Computed values

LiBaN in P42/mmc
functional: PET-OMat-S (machine-learned potential)
lowest zone-center optical phonon frequency (negative if imaginary): 84.62 cm^-1

Cu₄AuHf in F4̄3m, at 8 GPa
functional: MS-B86bl
DOS within ~0.2 eV of EF: 0.511 states/eV per atom

orthorhombic MgSiN2 in Pna21, +2.4% uniaxial strain along [100], other dimensions held
functional: TASK
calculated bandgap energy: 5.68 eV
measured: unstrained MgSiN2 (Pna21): band gap 5.6 eV (X-ray emission and absorption)

InGa₄ in C2/m
functional: PET-OMat-S (machine-learned potential)
V/N: 21.9 Å^3/atom

SnPb₆Se₇ in R3̄m
functional: PET-MAD-S 1.6 (machine-learned potential)
V/N: 29.3 Å^3/atom

Al₂CoSi in P6₃/mmc
functional: RPA@r²SCAN
ΔEf: -0.19 eV atom⁻¹

In₂AuAgZr₈ in C2/m, +3% biaxial strain in the (001) plane, other dimensions held
functional: HISS+SOC
calculated bandgap energy: 0.00 eV

Ti₂CaSrN₄ in P4mm
functional: DSH
calculated Eg^dir: 2.228 eV

Ni₄AgW in F4̄3m
functional: DFT-HSE06
remark: without LO-TO splitting
highest phonon wavenumber at q = 0 (without LO–TO splitting): 421 cm^-1

ZnPbO₂ in Pnma, at 8 GPa
functional: r²SCAN+SOC
calculated bandgap energy: 1.99 eV

B₃N₂P in I4̄m2
functional: DFT-PBEsol
remark: without LO-TO splitting
highest phonon wavenumber at q = 0 (without LO–TO splitting): 1035 cm^-1

NbNi5 in Cmmm
functional: vdW-DF-C09
DOS within ~0.2 eV of EF: 0.870 states/eV per atom

Nb₃Se in Pm3̄n
functional: DFT-r2SCAN
V/N: 17.0 Å^3/atom

SrPb₂S₃ in P3̄m1
functional: MACE-MPA-0 (machine-learned potential)
ΔEf: -1.07 eV atom⁻¹

Ac₂Cs₂SeS₃ in Pm, +1.6% uniaxial strain along [100]
functional: PET-MAD-S 1.6 (machine-learned potential)
V/N: 35.5 Å^3/atom

Ga₃AlSi₂O₁₀ in Pnn2
functional: DFT-PBEsol
ΔEf: -2.45 eV atom⁻¹